vdW-DF-cx predicts that LaMo23Ir8 (I-4m2) (remark: doubtful: the cell's symmetry or starting geometry may have kept it from a lower structure) has a density of states within about 0.4 eV of the Fermi level of 1.131 states/eV per atom.
GGA-PBEsol predicts that Ge3Si4C3 (Cm) has a density of states within about 0.4 eV of the Fermi level of 0.162 states/eV per atom.
PBEsol+D3(BJ) gives Bi4S3OTe2 (C222) a density of states within about 0.4 eV of the Fermi level of 0.398 states/eV per atom.
HSE gives a neutral silicon vacancy defect in Zr2PdSi2 (Immm) (35 atoms/cell) a density of states within about 0.4 eV of the Fermi level of 0.478 states/eV per atom.
GAM gives Sc8Sn3Bi (I4mm) a density of states within about 0.4 eV of the Fermi level of 0.980 states/eV per atom.
r²SCAN predicts that a neutral aluminum vacancy defect (next to 9 Al and 5 Co) in Co2Al3 (I4/mmm) (25 atoms/cell) has a density of states within about 0.4 eV of the Fermi level of 0.360 states/eV per atom, a spin polarisation near the Fermi level of 29.15 %, a net spin moment of the cell of 4.048 μB and a largest spin moment on one atom of 0.667 μB.
BEEF-vdW gives a neutral Sn-on-Pd antisite in PdCuSn4 (Fmmm) (24-atom cell) (remark: doubtful) a density of states within about 0.4 eV of the Fermi level of 0.417 states/eV per atom.
DFT-LDA predicts that a neutral silver vacancy defect (site 5 of 7) in ordered Ag7Sn0.5Ge0.5 (Amm2) (32 atoms/cell) has a density of states within about 0.4 eV of the Fermi level of 0.304 states/eV per atom.
r²SCAN gives Pd3Pt3CoAl2 (Cm) (remark: doubtful: the run may have ended in a false, metastable or unconverged electronic or spin state) a density of states within about 0.4 eV of the Fermi level of 0.538 states/eV per atom and a spin polarisation near the Fermi level of -38.38 %.
r²SCAN predicts that Au substituting for Ga (4-fold site) in Sr2ZnGa3Al4 (P-4m2) (1 in 12) has a density of states within about 0.4 eV of the Fermi level of 0.246 states/eV per atom.
r2SCAN+SOC predicts that a neutral magnesium-on-palladium antisite defect (site 4 of 4) in MgTi2Pd9 (P4/mmm) (48 atoms/cell) has a density of states within about 0.4 eV of the Fermi level of 0.446 states/eV per atom.
DFT-LDA gives a neutral Cu interstitial in Ag2CuAl2 (R-3m) (35-atom cell) (remark: doubtful: the cells may differ in a second way, such as a distortion that only some of them made, so their differences needn't come from the stated change) a density of states within about 0.4 eV of the Fermi level of 0.272 states/eV per atom.
WC predicts that neutral carbon at an interstitial site in Ca2La2Ru (P4/mmm) (30 atoms/cell) has a density of states within about 0.4 eV of the Fermi level of 0.876 states/eV per atom.
r²SCAN predicts that a neutral oxygen vacancy defect (next to 2 Nb) in K3TiNb2O9 (P-3m1) (30 atoms/cell) has a density of states within about 0.4 eV of the Fermi level of 0.000 states/eV per atom.
r²SCAN predicts that LaAu4Sb (F-43m) (remark: doubtful) has a density of states within about 0.4 eV of the Fermi level of 0.312 states/eV per atom.
HSE gives TaCu2Zn3 (P4/mmm) a density of states within about 0.4 eV of the Fermi level of 0.268 states/eV per atom.
HISS predicts that Zr2Sc16As6P9S3 (P1) (two solute atoms far from each other) has a density of states within about 0.4 eV of the Fermi level of 0.212 states/eV per atom.
r2SCAN+rVV10 predicts that Hf2TaS4Se2 (P-3m1) has a density of states within about 0.4 eV of the Fermi level of 0.282 states/eV per atom.
r²SCAN predicts that iridium-site platinum (4-fold site) in BaIr2Sn2 (Cmme) (sublattice concentration 1/12) has a density of states within about 0.4 eV of the Fermi level of 0.599 states/eV per atom.
HSE predicts that neutral oxygen at an interstitial site in Pd3AuP8 (R-3) (24 atoms/cell) has a density of states within about 0.4 eV of the Fermi level of 0.264 states/eV per atom.
r²SCAN predicts that CaPd2In7 (I4/mmm) has a density of states within about 0.4 eV of the Fermi level of 0.346 states/eV per atom.
r2SCAN+SOC gives Pt6PdSn (P4/mmm) a density of states within about 0.4 eV of the Fermi level of 0.924 states/eV per atom.
GGA-PBEsol predicts that a neutral S-on-Se antisite in Y8CSe3S4 (R-3m) (32-atom cell) has a density of states within about 0.4 eV of the Fermi level of 0.348 states/eV per atom.
DFT-LDA gives MgAl3Sc2Cd2 (Immm) a density of states within about 0.4 eV of the Fermi level of 0.493 states/eV per atom.
GGA-PBEsol gives Sr3Pd7Ag2 (C2/m) a density of states within about 0.4 eV of the Fermi level of 0.437 states/eV per atom.
r²SCAN predicts that Al substituting for B in BaPt4B4 (I4/m) (1 in 12) has a density of states within about 0.4 eV of the Fermi level of 0.247 states/eV per atom.
SOGGA gives Ta2NbMo2S10 (P1) a density of states within about 0.4 eV of the Fermi level of 0.425 states/eV per atom.
GGA-PBEsol gives CoPd2 (I4/mmm) a density of states within about 0.4 eV of the Fermi level of 1.064 states/eV per atom, a spin polarisation near the Fermi level of -63.31 % and a largest spin moment on one atom of 2.049 μB.
GGA-PBEsol predicts that a neutral Pt vacancy in PtSeTe (P21/m) (24-atom cell) has a density of states within about 0.4 eV of the Fermi level of 0.373 states/eV per atom.
EV93 gives Ba2Ru7O18 (P-1) (remark: doubtful) a density of states within about 0.4 eV of the Fermi level of 0.554 states/eV per atom, a spin polarisation near the Fermi level of -7.91 % and a largest spin moment on one atom of 1.257 μB.
r2SCAN+SOC predicts that Sr2Zn4AlSn3 (P-4m2) (remark: doubtful) has a density of states within about 0.4 eV of the Fermi level of 0.196 states/eV per atom.
HISS gives Hf3Zr4TiN8 (P3m1) a density of states within about 0.4 eV of the Fermi level of 0.198 states/eV per atom.